First-principles data

[r2SCAN meta-GGA] Ag3TiF7 (Cm), on the lattice of Ag3HfF7: mean distance between the titanium site and the 7 closest atoms = 1.958 angstrom